| Formula | System | Theory | Remark | Diagonal component of the surface stress tensor along the 5.44 Å cell edge (tension positive) [N/m] | Surface stress component perpendicular to the 5.44 Å axis (positive in tension) [N/m] | Magnitude of the surface shear stress along the 5.44 Å cell edge [N/m] |
|---|---|---|---|---|---|---|
| substrate-free brookite-type TiO2 film ((001) orientation, 6 cation layers) | 9.2 × 5.4 × 5.1 Å cell setting, each surface with 1 × (2 N in place of 3 O) per 50 Å² cell | r²SCAN+rVV10 | not checked against measurements | -1.06 | -0.82 | 0.80 |